LAK run on Hf3MoN4 (space group Pmn2_1), under uniaxial strain of +2.4% in the [001] direction finished: electronic density of states near the Fermi level (within about 0.4 eV) = 0.354 states/eV per atom
SevenNet-0 (machine-learned potential) run on ordered Cd0.2Hg0.8S (space group R3m) finished: mean atomic volume = 27.0 Å3/atom